{"compound": "Rh2AlSi2", "space_group": "P-3m1", "method": "r2SCAN+rVV10", "mean density of states in a window of roughly ±0.2 eV centred on EF [states/eV per atom]": 0.232}